DFT results

- RuSeTe (100) surface (Pmn2₁, No. 31), 5.9 Å film: RPBE calculated energy band gap 0.00 eV
- BiSb₃Te₆ (Cm, No. 8): r2SCAN+D3(BJ) lattice constant a 15.59 Å, unit-cell parameter b 4.268 Å, lattice constant c 10.14 Å
- HfTiO₄ (hafnium titanate) (I4₁md, No. 109): HSE06 hybrid DFT calculated energy band gap 3.91 eV [experiment: HfTiO4 (orthorhombic, Pbcn): optical gap = 3.42 eV (film, as deposited, indirect allowed transition, XPS Hf:Ti 0.48:0.52, optical absorption)]
- Ca₂ZnN₂ (I4/mmm, No. 139): optB88-vdW effective mass of electrons 1.22 mₑ
- spinel cadmium gallate, silicon dopant on a gallium site (SiGa), 1 in 8: PET-OMat-S (machine-learned potential) energy of substitution -0.85 eV
- SnPt2S2Se4 (C2), sheet, 2 layers: HSE06@PBE electron affinity 4.33 eV
- LiIn (Pm3̄m, No. 221), neutral indium on the lithium site (InLi), 32-atom cell: DFT (PBEsol) electronic density of states near the Fermi level (within about 0.4 eV) 0.314 states/eV per atom
- GeSi₂N₄ (010) surface (P2₁/m, No. 11), 4.5 Å film: DFT-LDA (remark: doubtful: it includes the strain energy of another functional's geometry) surface energy 3.00 J/m^2
- ZrSiC2 (R3m), Ga substituting for Si, 1 in 7: revTPSS (remark: doubtful: it includes the strain energy of another functional's geometry) energy of substitution 1.54 eV
- In₂GaAlO₆ (R3, No. 146), germanium dopant on a gallium site (GeGa), 1 in 4: DFT (PBEsol) lattice constant a 5.258 Å, lattice constant c 13.77 Å, average of the 6 shortest interatomic distances from the doping site 1.971 Å, volumetric strain based on volume per atom 0.915 %
- GaIn2NAs2 (I-4m2): DFT (PBE) volume 22.6 Å^3/atom
- Bi₂Sb₂Se₃TeS₂ (Pm, No. 6): PBE+D3(BJ) volume 27.3 Å^3/atom
- YLuCl₆ (C2, No. 5): PBE+D3(BJ) lattice constant a 6.769 Å, unit-cell parameter b 11.68 Å, lattice constant c 6.377 Å, mass density 3.354 g/cm3, nearest-neighbor distance averaged over all atoms 2.600 Å, interaxial angle β in the conventional cell 110.6 degrees
- RhCo (100) surface (Pmmn, No. 59), 9.1 Å film: r2SCAN meta-GGA (remark: doubtful) E_vac − E_F 4.47 eV
- HfSnW₂O₁₀ (Pm, No. 6): r2SCAN meta-GGA calculated energy band gap 2.06 eV
- HfCu (110) surface (Pm3̄m, No. 221), 11.3 Å film: PW91 E_vac − E_F 4.02 eV
- EuAl₂Ga₂ (I4/mmm, No. 139): DFT (PBE) electronic density of states near the Fermi level (within about 0.4 eV) 0.768 states/eV per atom, DOS spin polarization near E_F 52.20 %, maximum local spin moment 6.550 Bohr magnetons
- NbO₂ (niobium dioxide) (C2/m, No. 12), (100) face, 6.1 Å film: MACE-MPA-0 (machine-learned potential) surface energy 1.04 J/m^2
- MnFeCl₄ (C2/m, No. 12), atomically thin sheet, 2 layers: rVV10 net magnetization 1.50 Bohr magnetons per atom
- Ni₂Cu₅ (100) surface (C2/m, No. 12), 8.2 Å film: vdW-DF-C09 E_vac − E_F 4.57 eV
- NbVMo2S8 (P-6m2), neutral Nb-on-Mo antisite, 36-atom cell: rVV10 average outward breathing displacement of the defect's nearest neighbours 0.035 Å, largest displacement of a host atom 0.039 Å
- TiTaNbC₃ (I4mm, No. 107): r2SCAN meta-GGA electronic density of states near the Fermi level (within about 0.4 eV) 0.314 states/eV per atom
- Be₄CuAl (Cm, No. 8), neutral missing beryllium atom (VBe) (12-fold site), under -4.5% of biaxial strain in the (110) plane, 36-atom cell: DFT (PBE) average outward breathing displacement of the defect's nearest neighbours -0.014 Å, largest displacement of a host atom 0.099 Å
- B11 TiCu (001) surface, 11.7 Å film: DFT (PBEsol) electronic density of states near the Fermi level (within about 0.2 eV) 1.114 states/eV per atom